r²SCAN predicts that Ba4Ir2O9 (space group P-3m1, trigonal) has an atomic volume of 15.9 Å^3/atom.
r2SCAN+rVV10 gives Ga2Sb4O9 (space group P21, monoclinic) a net spin moment of 0.00 Bohr magnetons per atom.
r2SCAN+U predicts that La4Ti4O12NF (space group F-43m, cubic) has a heat of formation of -3.42 eV atom⁻¹.
r²SCAN predicts that the (110) surface plane of TiVCo2SnBi (space group P-4m2, tetragonal) (spin-restricted) has a specific surface energy of 1.87 J m-2.